At the HSE06 level, Ba2ZnMoO6 (Fm-3m) shows a calculated smallest direct gap of 3.587 eV.
According to PBEsol, NaAgNb2O6 (R3) (remark: doubtful: the result may have an error that comes from the set-up or the analysis) has a mean electron effective mass of 0.91 m_e.
According to r2SCAN, RuNiSi4 (P4/mmm) has a density of states within about 0.2 eV of the Fermi level of 0.338 states/eV per atom.
According to PBEsol, CuCsClI (P4/mmm) has a formation energy of -0.52 eV/atom.